DFT results

When an In atom (neighbours O at 2.09, 2.09, 2.15, 2.17 and 2.19 Å; H at 1.92 Å; nearest metal In at 3.02 Å; 1.92 Å from the defect) at interstitial H (charge -1; as H on metal; nearest metals In at 1.9 Å, In at 1.9 Å, In at 2.4 Å, In at 3.1 Å and In at 3.2 Å) in amorphous In-Ga-O with In:Ga = 3:1 is calculated with HSE06 on r2SCAN geometries (remark: such values missed their lab check, which had only other elements; a learned potential made the glass; usually not the lowest form at this charge), the quadrupole coupling C_Q of ¹¹⁵In is -152 MHz and the field-gradient asymmetry η is 0.48.

When an In atom (bonded to 6 O and 1 H; to 6 O without the defect; 1.96 Å from the defect) at interstitial H (charge -1; as H on metal; nearest metals Zn at 1.7 Å, Zn at 2.0 Å, In at 2.0 Å, In at 2.8 Å and Zn at 3.3 Å) in amorphous In-Zn-O with In:Zn = 1:2 is calculated with HSE06 on r2SCAN geometries (remark: such values missed their lab check, which had only other elements; a learned potential made the glass; it may ionize in a larger cell; usually not the lowest form at this charge), the quadrupole coupling C_Q of ¹¹⁵In is -101 MHz.

We ran HSE06 on r2SCAN geometries on an In atom (bonded to 6 O; 2.07 Å from the defect) at an O vacancy (charge +2; the missing O was bonded to 2 In and 1 Ga; nearest metals In at 2.0 Å, In at 2.1 Å, Ga at 2.4 Å, In at 2.9 Å and Ga at 3.4 Å) in amorphous In-Ga-O with In:Ga = 2:1 (remark: such values missed their lab check, which had only other elements; a learned potential made the glass; includes a lasting rearrangement of the glass) and found that its quadrupole coupling C_Q of ¹¹⁵In is 184 MHz.

When an In atom (bonded to 6 O at 2.04 to 2.41 Å) in non-crystalline In–Ga–Zn oxide with [In]:[Ga]:[Zn] = 5:1:3 (defect-free, quenched sample 5) is calculated with r2SCAN with semicore states (remark: such values missed their lab check, which had only other elements; a learned potential made the glass), the quadrupole coupling C_Q of ¹¹⁵In is 308 MHz.

We ran HSE06 on r2SCAN geometries on an In atom (bonded to 5 O; 3.52 Å from the defect) at an O vacancy holding one H (charge -1; as H on metal; the missing O was bonded to 3 In and 1 Zn; nearest metals Zn at 1.7 Å, In at 1.9 Å, In at 2.0 Å, In at 2.4 Å and Ga at 3.7 Å) in non-crystalline In–Ga–Zn oxide with [In]:[Ga]:[Zn] = 2:1:1 (remark: such values missed their lab check, which had only other elements; a learned potential made the glass; it may ionize in a larger cell; metals trap two of the electrons, and in HSE06 such forms are almost never as stable as charge +1; the sign means little, as η is near 1) and found that its quadrupole coupling C_Q of ¹¹⁵In is -143 MHz.

We ran HSE06 on r2SCAN geometries on an In atom (neighbours O at 2.10, 2.19, 2.20, 2.26 and 2.30 Å; H at 1.80 Å; nearest metal Ga at 3.03 Å; 1.8 Å from the defect) at an O vacancy with one H 2.3 Å away (charge -1; as H on metal; the missing O was bonded to 1 In and 3 Ga; the metals nearest to the vacant site are Ga at 1.6 Å, Ga at 1.7 Å, Ga at 2.3 Å, In at 2.7 Å and Ga at 3.3 Å) in amorphous In-Ga-O with In:Ga = 1:2 (remark: such values missed their lab check, which had only other elements; a learned potential made the glass; metals trap two of the electrons, and in HSE06 such forms are almost never as stable as charge +1) and found that its quadrupole coupling C_Q of ¹¹⁵In is -259 MHz and its field-gradient asymmetry η is 0.77.

We ran LAK on r2SCAN geometries on an In atom (bonded to 5 O at 2.05 to 2.54 Å) in non-crystalline In–Ga–Zn oxide with [In]:[Ga]:[Zn] = 1:2:1 (defect-free, quenched sample 7) (remark: such values missed their lab check, which had only other elements; a learned potential made the glass) and found that its quadrupole coupling C_Q of ¹¹⁵In is -329 MHz.

We ran r2SCAN with semicore states on an In atom (bonded to 6 O at 2.10 to 2.52 Å) in non-crystalline In–Ga–Zn oxide with [In]:[Ga]:[Zn] = 3:2:1 (defect-free, quenched sample 7) (remark: such values missed their lab check, which had only other elements; a learned potential made the glass; the sign means little, as η is near 1) and found that its quadrupole coupling C_Q of ¹¹⁵In is -221 MHz.